DD-r2SCAN run on beta-Ga2O3 (C2/m), Ti on Ga's site next to Zn on Ga's site, in its lowest form at each charge (remark: not checked against measurements) finished: defect relaxation volume in charge state +1 at E_F = E_VBM = 5.4 Å^3, relaxation volume (charge state +1, electron reservoir at the CBM) = 12.6 Å^3
r2SCAN meta-GGA run on BN (#216), C–Be complex (C_N–Be_B), lowest-energy configuration for each charge state (remark: not checked against measurements) finished: defect relaxation volume in charge state -1 at E_F = E_VBM = 4.8 Å^3, relaxation volume (charge state -1, electron reservoir at the CBM) = 4.3 Å^3, strain derivative of the defect formation energy, dE_f/dε, for biaxial tension in the (001) plane, q = -1, E_F at the VBM = -185 meV/%, strain sensitivity of the defect formation energy under [110] uniaxial tensile stress, signed minimum over orientations (q = -1, Fermi level at VBM) = -114 meV/%, upper limit over orientations of the formation energy vs. tensile strain slope, uniaxial stress along [110], charge -1, Fermi energy at the valence band edge = -72 meV/%
r2SCAN meta-GGA run on α-quartz SiO2, Na–C complex (Na_i–C_Si), lowest-energy configuration for each charge state (remark: not checked against measurements) finished: relaxation volume in charge state 0 = 10.2 Å^3
r2SCAN meta-GGA run on beta-Si3N4 (P63/m), Mg on Si's site next to Si on N's site, in its lowest form at each charge (remark: not checked against measurements) finished: relaxation volume in charge state 0 = 7.2 Å^3
r2SCAN meta-GGA run on Cu (Fm-3m), interstitial Br, another low site, Br takes a site of Cu and pushes that atom out, Br next to 9 Cu, host Cu displaced off the lattice sites, 0.53 Å from the nearest ideal Cu site (remark: rough, from a coarse k-mesh) finished: defect relaxation volume = 34.5 Å^3
HSE06 hybrid DFT run on wurtzite GaN (#186), Sn–Fe complex (Sn_Ga–Fe_Ga), lowest-energy configuration for each charge state (remark: not checked against measurements) finished: defect relaxation volume in charge state +1 at E_F = E_VBM = 7.6 Å^3, relaxation volume (charge state +1, electron reservoir at the CBM) = 13.7 Å^3, strain derivative of the defect formation energy, dE_f/dε, for biaxial tension in the (001) plane, q = +1, E_F at the VBM = -179 meV/%, strain sensitivity of the defect formation energy under [100] uniaxial tensile stress, signed minimum over orientations (q = +1, Fermi level at VBM) = -61 meV/%, upper limit over orientations of the formation energy vs. tensile strain slope, uniaxial stress along [100], charge +1, Fermi energy at the valence band edge = -60 meV/%
HSE06 hybrid DFT run on sinoite (Si2N2O), interstitial Hf (Hf_i), in the lowest-lying minimum on its diffusion path (remark: not checked against measurements) finished: defect relaxation volume in charge state +2 at E_F = E_VBM = 1.9 Å^3, relaxation volume (charge state +2, electron reservoir at the CBM) = 20.5 Å^3
r2SCAN meta-GGA run on diamond (C), H–Sn complex (H_i–Sn_C), lowest-energy configuration for each charge state (remark: the pair may not be bound) finished: defect relaxation volume in charge state -1 at E_F = E_VBM = 22.3 Å^3, relaxation volume (charge state -1, electron reservoir at the CBM) = 21.4 Å^3, min. slope of formation energy vs. (001) biaxial tensile strain across orientational variants of the defect, q = -1, E_F = VBM = -1221 meV/%, maximum dE_f/dε over defect orientations for biaxial tensile strain in the (001) plane, q = -1, E_F at the VBM = -918 meV/%, strain sensitivity of the defect formation energy under [110] uniaxial tensile stress, signed minimum over orientations (q = -1, Fermi level at VBM) = -739 meV/%, upper limit over orientations of the formation energy vs. tensile strain slope, uniaxial stress along [110], charge -1, Fermi energy at the valence band edge = -445 meV/%